DFT results

formula & case & functional & remark & result \\
\hline
zinc(II) oxide & substitutional arsenic on the zinc site, charge +2, spin 1/2, about C3v symmetry, nucleus: Zn with 4 O at 1.96 to 1.99 Å, 5.63 Å from the atom with the most spin, mean of 3 alike & r2SCAN on HSE06 geometries & this charge is never the stable one & spin density integrated over the atom's Voronoi cell 0.001 electrons \\
bare Ru(0001) & reaction [C5H5N]* + Ru(tmm)(CO)3 → [C5H5N]Ru(tmm)(CO)2* + CO (Ru(tmm)(CO)3 = tricarbonyl(trimethylenemethane)ruthenium) at a full inhibitor layer of pyridine (bound by pyridine → pyridine*; 2.5 per nm²), 1.57 nm² cell & optB88-vdW//r2SCAN+rVV10 & not checked against measurements; an unconfirmed saddle & apparent barrier (transition state vs. separated reactants) 1.02 eV; energy barrier with respect to the adsorbed state 1.76 eV \\
gaseous W(NtBu)(NMe2) & name: (tert-butylimido)(dimethylamido)tungsten & ωB97M-V//ωB97X-D3(BJ) & a ground state's spin is unsure & lowest-energy spin multiplicity 4 \\
amorphous InGaZnO4 bearing 6.9 OH groups per square nanometer & C atom (in a molecule with no bond to the surface; bonded to 3 H and N; one of 2 alike) of intact adsorbed SiMe3(NMe2), at a coverage of 0.86/nm² & HSE06 ΔSCF on r2SCAN+rVV10 geometries & not checked against measurements; one small patch, and a learned potential made the glass; the surface is metastable, as it has a lower form & ΔBE(C 1s) vs. C bonded to 3 H and 1 N in Me3SiNMe2(g) -0.58 eV \\